Calculated properties

According to DFT-HSE06, the hydrogen-aluminum pair (H$_\text{i}$–Al$_\text{Hf}$) in baddeleyite-type hafnium(IV) oxide (N↑ − N↓ equivalent to 1 μB at q = -1 and 0 μB at q = -2, higher-lying local minimum at q = -1) (remark: one charge is never the lowest (negative U); it has rearranged away from the named sites; one vibration describes it poorly; the host also self-traps holes; from an extrapolated curve; such barriers missed their lab check, and real ones can be far lower) has a hole capture barrier E$_b$ (classical, CCD, initial charge state q = -2) of 0.38 eV. At the HISS level, the hydrogen-vacancy pair (H$_\text{i}$–V$_\text{O}$) in monoclinic indium gallium zinc oxide (InGaZnO$_4$) (P2/m) (cation-ordered model, O sublattice site surrounded by 1 Ga + 3 In at 2.15 Å on average, spin moment 0 μB at charge +3 and 1 μB at charge +2, higher-energy local minimum at charge +2) (remark: one charge is never the lowest (negative U); the pair isn't bound at some charges; an unsure charge correction; such barriers missed their lab check, and real ones can be far lower) shows a hole capture barrier E$_b$ (classical, CCD, initial charge state q = +2) of 1.15 eV. At the DFT-r2SCAN level, a chromium-for-gallium substitution (Cr$_\text{Ga}$) in β-gallium sesquioxide (Ga site surrounded by 6 O atoms averaging 2.00 Å away, m$_{tot}$(q = +1) = 2 μB, m$_{tot}$(q = 0) = 3 μB) (remark: the host also self-traps holes; from an extrapolated curve; such barriers missed their lab check, and real ones can be far lower) shows a hole capture barrier E$_b$ (classical, CCD, initial charge state q = 0) of 0.00 eV. According to HISS, nickel in an interstitial position (Ni$_\text{i}$) in wurtzite gallium mononitride (P6$_3$mc) (total magnetization (μB): 1 for q = +1, 0 for q = 0) (remark: from an extrapolated curve; such barriers missed their lab check, and real ones can be far lower) has a classical activation energy for electron capture at charge +1, from the CC diagram of 0.06 eV and a hole capture barrier E$_b$ (classical, CCD, initial charge state q = 0) of 2.15 eV. According to HISS, a zinc-for-silicon substitution (Zn$_\text{Si}$) in sinoite (disilicon dinitride oxide) (N↑ − N↓ equivalent to 2 μB at q = 0 and 1 μB at q = -1, higher-lying local minimum at q = -1) (remark: from an extrapolated curve; such barriers missed their lab check, and real ones can be far lower) has a hole capture barrier E$_b$ (classical, CCD, initial charge state q = -1) of 0.16 eV. According to HISS, Ca on Zr's site in monoclinic ZrO2 (P21/c) (net spin 0 μB at charge 0 and 1 μB at charge -1) (remark: one charge is never the lowest (negative U); the carrier changes its orbital on the way; one vibration describes it poorly; the host also self-traps holes; such barriers missed their lab check, and real ones can be far lower) has a hole capture barrier E$_b$ (classical, CCD, initial charge state q = -1) of 0.83 eV. According to DFT-HSE06, an oxygen monovacancy (V$_\text{O}$) in tetragonal hafnium(IV) silicate (HfSiO$_4$) (I4$_1$/amd) (total magnetization (μB): 0 for q = +2, 1 for q = +1) (remark: one charge is never the lowest (negative U); one vibration describes it poorly; such barriers missed their lab check, and real ones can be far lower) has a classical activation energy for electron capture at charge +2, from the CC diagram of 1.61 eV, a non-radiative electron-capture barrier by Marcus theory, starting from charge state +2 of 0.14 eV, a hole capture barrier E$_b$ (classical, CCD, initial charge state q = +1) of 0.27 eV and a Marcus barrier for hole capture in charge state +1 of 0.16 eV. At the HISS level, Os on Si's site in 4H-SiC (P63mc) (on the quasi-cubic site of Si, net spin 2 μB at charge +2 and 1 μB at charge +1) (remark: such barriers missed their lab check, and real ones can be far lower) shows a hole capture barrier E$_b$ (classical, CCD, initial charge state q = +1) of 0.03 eV and a Marcus barrier for hole capture in charge state +1 of 0.03 eV. According to DFT-HSE06, iridium in an interstitial position (Ir$_\text{i}$) in alpha-aluminum(III) oxide (N↑ − N↓ equivalent to 1 μB at q = 0 and 0 μB at q = -1, higher-lying local minimum at q = 0) (remark: one charge is never the lowest (negative U); such barriers missed their lab check, and real ones can be far lower) has a classical activation energy for electron capture at charge 0, from the CC diagram of 0.64 eV, a non-radiative electron-capture barrier by Marcus theory, starting from charge state 0 of 0.28 eV and a Marcus barrier for hole capture in charge state -1 of 1.84 eV. At the HISS level, C on O's site in α-quartz SiO2 (P3221) (net spin 1 μB at charge +1 and 2 μB at charge 0, in a metastable form at charge +1) (remark: one charge is never the lowest (negative U); such barriers missed their lab check, and real ones can be far lower) shows a hole capture barrier E$_b$ (classical, CCD, initial charge state q = 0) of 0.14 eV and a Marcus barrier for hole capture in charge state 0 of 0.09 eV. At the DFT-HSE06 level, substitutional cobalt (Co$_\text{Si}$) in diamond cubic elemental silicon (Fd$\bar{3}$m) (total magnetization (μB): 2 for q = -1, 3 for q = -2) (remark: from an extrapolated curve; such barriers missed their lab check, and real ones can be far lower) shows a hole capture barrier E$_b$ (classical, CCD, initial charge state q = -2) of 1.44 eV. At the DD-r2SCAN level, the vacancy-germanium pair (V$_\text{N}$–Ge$_\text{Si}$) in β-trisilicon tetranitride (3-fold Si-coordinated N site, mean distance 1.74 Å, total magnetic moment 1 μB for q = -2 and 0 μB for q = -3, metastable configuration for q = -2) (remark: it has rearranged away from the named sites; the carrier changes its orbital on the way; such barriers missed their lab check, and real ones can be far lower) shows a classical activation energy for electron capture at charge -2, from the CC diagram of 0.32 eV and a non-radiative electron-capture barrier by Marcus theory, starting from charge state -2 of 0.29 eV. According to HISS, the vacancy-beryllium pair (V$_\text{Al}$–Be$_\text{Al}$) in wurtzite aluminium nitride (P6$_3$mc) (N↑ − N↓ equivalent to 1 μB at q = +1 and 0 μB at q = 0, higher-lying local minimum at q = 0) (remark: the same atoms are lower as another defect; from an extrapolated curve; such barriers missed their lab check, and real ones can be far lower) has a hole capture barrier E$_b$ (classical, CCD, initial charge state q = 0) of 0.46 eV. At the DFT-HSE06 level, Sb on Ge's site next to a vacancy of Ge in diamond-cubic Ge (Fd-3m) (net spin 2 μB at charge -1 and 1 μB at charge -2) (remark: the spin is unsure; depends on the cell's size; from an extrapolated curve; such barriers missed their lab check, and real ones can be far lower) shows a hole capture barrier E$_b$ (classical, CCD, initial charge state q = -2) of 0.81 eV. At the DFT-r2SCAN level, a tantalum-for-silicon substitution (Ta$_\text{Si}$) in zinc blende Si$_{0.5}$Ge$_{0.5}$ (F$\bar{4}$3m) (atomically ordered alloy, net magnetization 0 μB/cell (q = +1), 1 μB/cell (q = 0), metastable structure at q = +1) (remark: one charge would lose its carrier to a band; such barriers missed their lab check, and real ones can be far lower) shows a hole capture barrier E$_b$ (classical, CCD, initial charge state q = 0) of 0.02 eV and a Marcus barrier for hole capture in charge state 0 of 0.02 eV. According to DFT-HSE06, a boron monovacancy (V$_\text{B}$) in cubic boron monoarsenide (F$\bar{4}$3m) (total magnetization (μB): 1 for q = -2, 0 for q = -3) (remark: the carrier changes its orbital on the way; such barriers missed their lab check, and real ones can be far lower) has a classical activation energy for electron capture at charge -2, from the CC diagram of 0.05 eV and a non-radiative electron-capture barrier by Marcus theory, starting from charge state -2 of 0.05 eV. At the DFT-r2SCAN level, an iron-for-indium substitution (Fe$_\text{In}$) in cubic indium monophosphide (F$\bar{4}$3m) (total magnetization (μB): 5 for q = 0, 4 for q = -1) (remark: this level is far from its measurements; such barriers missed their lab check, and real ones can be far lower) shows a classical activation energy for electron capture at charge 0, from the CC diagram of 0.14 eV, a non-radiative electron-capture barrier by Marcus theory, starting from charge state 0 of 0.15 eV, a hole capture barrier E$_b$ (classical, CCD, initial charge state q = -1) of 1.19 eV and a Marcus barrier for hole capture in charge state -1 of 1.06 eV.